DFT-r2SCAN gives GB diffusion of H in bcc Mo (along the Σ5(310)[001] STGB) (remark: this method missed its lab check) an activation energy including any defect formation (along [001]) of 0.41 eV, an activation energy including any defect formation (along [1-30]) of 0.45 eV, an activation energy in the easiest direction minus the bulk's of 0.24 eV and an activation energy in the easiest direction minus the bulk's, plus the segregation energy of -0.53 eV. PW6B95-D3(BJ)//ωB97X-D3(BJ) predicts that the reactant complex of the gas-phase abstraction Ir(cod)Cp + OH → Ir(cyclo[CH2CH2CHCHCH2CHCHCH])Cp + H2O (doublet; cod: 1,5-cyclooctadiene) (remark: not checked against measurements) has an enthalpy at 298 K relative to the separated reactants of -56.9 kJ/mol. DFT-r2SCAN predicts that the complex formed by a C atom occupying an O lattice site and a Sn atom occupying a Hf lattice site in monoclinic HfO$_2$ (space group P2$_1$/c) (O site surrounded by 3 Hf atoms averaging 2.08 Å away, m$_{tot}$(q = +2) = 0 μB, m$_{tot}$(q = +1) = 1 μB, q = +1 not in its ground-state configuration) (remark: it has rearranged away from the named sites; one charge is never the lowest (negative U); such values missed their lab check) has a relaxation energy (charge +2, from the geometry of charge +1) of 1.11 eV, a Huang Rhys factor (charge +2, from the geometry of charge +1) of 37, an effective phonon energy (charge +2, along the +2/+1 configuration coordinate) of 24 meV and an effective phonon energy (charge +1, along the +2/+1 configuration coordinate) of 19 meV. r2SCAN+rVV10 gives one Kr atom in amorphous Al3O3N (at one cell's bottleneck, in a ring of 6 Al, 3 N and 3 O atoms, centred 1.59 Å from the nearest atom of the undisturbed glass, closest contact Kr to Al 2.43 Å, at the transition state) (remark: a learned potential made the glass; bonds of the glass change; one of the path's saddles is unconfirmed, so the barrier may be too low; a lower path may be missing) a Bader charge of Kr of -0.08 e, a largest displacement of an atom of the glass of 1.22 Å, a strain energy of the glass of 4.35 eV and a strain energy that stays once the gas is removed of 0.34 eV. PBEsol on r2SCAN geometries gives vacancy-assisted vanadium migration in PtAl$_2$ (space group Fm-3m) (Al-substitutional, in a pair with V_Al, rich limits at Δμ$_i$ = 0 or zero vacancy formation energy, whichever is reached first, without other compounds) (remark: the same calculation in r2SCAN missed its lab check; diffusion in real samples may be far faster) an activation energy of diffusion with equilibrium vacancies (Pt-rich) of 2.18 eV and an activation energy of diffusion with equilibrium vacancies (Al-rich) of 3.48 eV. ωB97M-V//ωB97X-D3(BJ) predicts that the gas-phase dissociative electron attachment e⁻ + WCl5(OtBu) → WCl4(OtBu)⁻ + Cl (remark: not checked against measurements; far from the other functionals) has a thermochemical threshold energy at 0 K of -0.74 eV. r2SCAN on HSE06 geometries predicts that the complex formed by a Si atom occupying a Hf lattice site and an O vacancy in ordered Hf$_{0.5}$Zr$_{0.5}$O$_2$ (space group Pc) (polar orthorhombic phase, Hf and Zr in alternate (001) planes, charge -1, spin 1/2, on the O site with 2 Hf and 1 Zr at a mean 2.11 Å, about C1 symmetry, nucleus: Zr with 7 O at 2.09 to 2.29 Å, 3.12 Å from the atom with the most spin) has a quadrupole coupling eQVzz/h of ⁹¹Zr of 18.5 MHz and a net spin on the atom (in its Voronoi cell) of 0.090 electrons. HISS predicts that the complex formed by a C atom occupying an As lattice site and an As vacancy in GaAs (N↑ − N↓ equivalent to 1 μB at q = -1 and 0 μB at q = -2) (remark: one charge is never the lowest (negative U); the pair isn't bound at some charges; such values missed their lab check) has a relaxation energy (charge -1, from the geometry of charge -2) of 0.91 eV and a relaxation energy (charge -2, from the geometry of charge -1) of 0.45 eV. PBEsol at r2SCAN's lattice gives N on O's site next to N on O's site in bixbyite In2O3 (space group Ia-3) (charge +3, C2 symmetry, local vibrational mode: the only one, mainly a stretch of N-N) (remark: its lab check passed, but had no case like this) a harmonic wavenumber of 1779 cm-1. rev-vdW-DF2 predicts that the cleavage reaction N$_2$H$_4$(a) → 2 NH$_2$(a) on the PF$_3$-covered Ir(111) facet (2.9 PF$_3$ per square nanometre) (surface cell area 1.03 nm²) (remark: this method missed its lab check on clean surfaces' barriers; the barrier may be too low, as DFT didn't follow the whole path) has an activation barrier from the adsorbed reactant of 0.31 eV, a reverse activation barrier from the separately adsorbed products of 1.32 eV and an energy of the transition state less that on the clean surface, both relative to the gas of 0.01 eV. binary-encounter-Bethe (BEB) theory on G0W0 levels//ωB97X-D3(BJ) gives gaseous ZrCl3(Me-amd) (name: trichloro(N,N'-dimethylacetamidinato)zirconium) (remark: not checked against measurements) a total electron-impact ionization cross section at 10 eV of 0.134 Å², a total electron-impact ionization cross section at 12 eV of 0.887 Å², a total electron-impact ionization cross section at 15 eV of 4.53 Å², a total electron-impact ionization cross section at 20 eV of 11.4 Å², a total electron-impact ionization cross section at 30 eV of 20.8 Å² and a total electron-impact ionization cross section at 50 eV of 28.4 Å². HISS predicts that a carbon vacancy close to the interface between a SiO$_2$ overlayer and 4H-SiC(1-100) (distance to interface 2: 3.8 Å, within 4H-SiC, site coordination: 4 Si) (remark: one site in one model; shallow levels aren't counted) has a stable charge with the Fermi level at the VBM of 4H-SiC of 2 e and a stable charge with the Fermi level at the CBM of 4H-SiC of -2 e. ωB97M-V//ωB97X-D3(BJ) predicts that the gas-phase addition WOCl4 + HBr → W(OH)BrCl4 (remark: not checked against measurements) has a reaction enthalpy at 298 K of 42.4 kJ/mol, a Gibbs energy of reaction at 100 °C and 1 bar of 92.8 kJ/mol, a Gibbs energy of reaction at 200 °C and 1 bar of 106.6 kJ/mol, a Gibbs energy of reaction at 300 °C and 1 bar of 120.2 kJ/mol and a Gibbs energy of reaction at 400 °C and 1 bar of 133.8 kJ/mol. DFT (LDA) gives polar orthorhombic (Pca21) Hf0.5Zr0.5O2 ((011) film at -3% biaxial strain, one quasi-random Hf16Zr16O64 cell, uniform polarization reversal with the polar and spacer layers swapping roles) (remark: not checked against measurements) a switching barrier of 35.4 meV per formula unit and a spontaneous polarization (half the charge switched along c) of 60.6 μC/cm². PBEsol on r2SCAN+rVV10 geometries gives an unsupported 6-cation-layer (001) slab cleaved from ferroelectric o-ZrO$_2$ (Pca21) (c as the polar axis, per 1×2 cell of area 53 Å²: 1 Ca replacing Zr in the innermost layers, 1 O missing, negative surface decorated with 2 H⁺ and positive surface with as many OH⁻) (remark: not checked against measurements; includes a rearrangement of a face) a solution energy (taking up rock-salt CaO and giving off monoclinic ZrO2) of -0.173 eV per Ca. DFT-PBEsol gives the band of the O-H stretch of OH bonded to Hf (mixed with the O-H stretch of OH bonded to Hf and In; one mode per cell) at the reacting site after the step Hf-O-H* + InMe3 → Hf-O-InMe2* + CH4 (earlier: HfCl4 binds at O-H and loses Cl as HCl, then H2O replaces the grafted group's Cl with OH, releasing HCl (three times)) on α-cristobalite SiO$_2$(101) with a single-silanol density of 4.9 nm⁻² (cell area 1.6 nm²) (remark: such values missed their lab check in r2SCAN+rVV10; noisy force constants; the product may have lower forms) a harmonic wavenumber of 3749 cm-1. PBE0-D3(BJ)/SMD//B3LYP-D4 predicts that aq. H$_2$O$_2$ oxidation of Zn(OH)(H$_2$O)$_2$-SeH (Zn-Se bond, ZnSe cluster model) (stepwise oxidation mechanism, 3 additional explicit waters, etchant concentration 1 mol/L) (remark: this method missed its lab check; the metal has fewer neighbors than in many solids, so may react far more easily than its film; the metal may hold too few waters; ωB97M-V's barriers on metals are below measured ones) has a Gibbs energy barrier at 25 °C (largest rise from the reactants or any minimum reached first) of 103.0 kJ/mol and a log10 of the Eyring rate per bond in s⁻¹ (25 °C, 1 mol/L of etchant) of -5.3. optB86b-vdW predicts that a bilayer of α-In2Se3-type Ga2S3 (fourfold side down) on α-In2Se3-type Ga2S3 (fourfold side up) sliding from AcBbA BaAcB to AcBbA CbBaC stacking (stacking order: bottom → top, anions: uppercase) (remark: not checked against measurements) has a peak interlayer shear stress (out of AcBbA CbBaC stacking) of 335 MPa. DFT-r2SCAN gives C on Ga's site with added H near the interface of Si3N4 on the polar faces of GaN (at a depth of 3.7 Å in GaN, measured from interface 1 between its Ga face (0001) and Si$_3$N$_4$) (remark: one site in one model; not checked against measurements) a binding energy (positive if bound) relative to interstitial H 4.9 Å into the GaN (Fermi level at the CBM of GaN) of 2.98 eV. DFT-r2SCAN predicts that vacancy-assisted Cr migration in Os (space group P6$_3$/mmc) (replacing osmium, with an osmium-site vacancy as its partner) (remark: this method missed its lab check on differences between solutes) has an activation energy of diffusion with equilibrium vacancies of 6.30 eV and an activation energy of diffusion at a fixed vacancy concentration of 3.03 eV. optB88-vdW//rev-vdW-DF2 predicts that the reaction CoH(PF$_3$)$_4$(g) + 4 SiH$_3$Cl(g) → CoSi$_2$(cr) + 4 PF$_3$(g) + 2 SiCl$_2$(g) + 13/2 H$_2$(g) (remark: this method missed its lab check, putting depositions too far uphill) has an electronic reaction energy of 3.21 eV, a reaction free energy with each gas at 1 bar (200 °C) of -2.13 eV, a reaction free energy with each gas at 1 bar (300 °C) of -3.12 eV and a reaction free energy with each gas at 1 bar (400 °C) of -4.11 eV. G0W0@ωB97X-D3(BJ)//ωB97X-D3(BJ) predicts that gaseous SiH3Et (name: ethylsilane) has a binding energy of occupied level 7 (counted from the highest, with levels of like energy grouped) of 17.7 eV. DFT-PBEsol gives Si at the Σ13 (510)[001] symmetric tilt grain boundary in fcc Cu (solute coverage of one atom per 0.98 nm²) (remark: only its sign in r2SCAN was checked against measurements) a Rice-Wang change in the work of separation per solute atom (negative if embrittling) (solute left where the cleavage finds it) of 0.00 eV. r2SCAN+rVV10 predicts that the reaction Ge-Se + HCl → Ge-Cl + H-Se of one molecule with one Ge-Se bond in non-crystalline GeSe (molecule alongside, prior to cleavage of one 2.55 Å bond chosen for its low-lying saddle point, between the attacked Ge (bonded to 2 Se) and the leaving Se (bonded to 2 Ge, angle at Se 107°)) (remark: a learned potential made the glass) has a distance from the attacked Ge to the leaving Se of 2.70 Å, a distance from the attacked Ge to the molecule's Cl of 3.81 Å, a distance from the molecule's Cl to the transferred H of 1.36 Å and a distance from the leaving Se to the transferred H of 2.01 Å. r2SCAN with HSE06 band edges predicts that Er on Li's site in ferroelectric LiTaO3 (space group R3c) (remark: a further charge may be stable) has a highest stable charge of 2 e and a lowest stable charge of 1 e. DFT-HSE06 predicts that C on O's site with added H near the interface of amorphous HfO2 on amorphous InGaZnO4 (0.9 Å into the amorphous InGaZnO4 from interface 1) (remark: one site in one model; this method missed its lab check) has an isotropic C-13 hyperfine coupling of the atom with the most spin (charge state +2) of 48.3 MHz. RPBE predicts that a single Pd adatom at a B step (with a triangular microfacet) of Pd(111) (remark: the slab's magnetism may be an artefact) has an energy at the step's foot relative to the terrace of -0.573 eV. optB88-vdW on rev-vdW-DF2 geometries predicts that an ordered monolayer of the phosphonic acid C11H25O4P (R-PO(OH)2 → RPO3H* + ½ H2, R = 11-hydroxyundecyl) on clean Al(111) (Γ = 3.63 molecules nm⁻², 1/cell) (remark: not checked against measurements; a thicker slab binds a little more weakly) has a reaction energy per molecule (from the uncoated surface and the gas, negative if favourable) of -3.98 eV. PBEsol on HSE06 geometries gives the complex formed by a Hf atom occupying an Al lattice site and a Hf atom occupying an Al lattice site in alpha-Al$_2$O$_3$ (charge -1, spin 1/2, about Ci symmetry, nucleus: O with 3 Al at 1.83 to 2.11 Å and 1 Hf at 2.13 Å, 2.13 Å from the atom with the most spin, mean of 2 alike) an isotropic ¹⁷O hyperfine coupling a of -3.32 MHz, an axial ¹⁷O hyperfine coupling b (A∥ = a + 2b) of -4.17 MHz, a quadrupole coupling eQVzz/h of ¹⁷O of 2.59 MHz and a net spin on the atom (in its Voronoi cell) of 0.050 electrons. r2SCAN+rVV10 predicts that the reaction O-H* + Sn(OMe)4 → O-Sn(OMe)3* + MeOH (first ligand exchange) on amorphous InGaZnO$_4$ with a surface OH density of 6.9 nm⁻² (1.16 nm² supercell) (remark: one patch of a glass that a learned potential made) has a H-O distance at the transition state (a bond that the reaction forms) of 1.42 Å, a Sn-O distance at the transition state (a bond that the reaction forms) of 2.11 Å, a O-H distance at the transition state (a bond that the reaction breaks) of 1.06 Å, a Sn-O distance at the transition state (a bond that the reaction breaks) of 2.07 Å and a lower bound on the transition state's imaginary frequency of 660 cm-1. LAK on r2SCAN geometries gives an In atom (bonded to 5 O; to 6 O without the defect; 2.32 Å from the defect) at an O vacancy with one H 2.6 Å away (charge -1; as H on metal; the missing O was bonded to 3 In; the metals nearest to the vacant site are In at 1.9 Å, In at 2.2 Å, In at 2.3 Å, In at 2.9 Å and Zn at 3.2 Å) in amorphous multicomponent oxide with In, Ga and Zn cations in a mole ratio of 10:1:1 (remark: such values missed their lab check, which had only other elements; a learned potential made the glass; it may ionize in a larger cell; metals trap two of the electrons, and in HSE06 such forms are almost never as stable as charge +1) a quadrupole coupling C_Q of ¹¹⁵In of -205 MHz. ωB97M-V/SMD//B3LYP-D4 gives Si–Ge bond cleavage in Si(GeH$_3$)$_2$(OH)-GeH$_3$ (a cluster model of SiGe) by HF together with H$_3$O⁺ in aqueous solution (associative reaction path, 1 M etchant as a preformed complex, 3 added explicit waters) (remark: this method missed its lab check; ωB97M-V's barriers for Ge and SiGe are far above those from measured etch rates) a Gibbs energy barrier at 25 °C (largest rise from the reactants or any minimum reached first) of 102.5 kJ/mol and a log10 of the Eyring rate per bond in s⁻¹ (25 °C, 1 mol/L of preassociated etchant) of -5.2.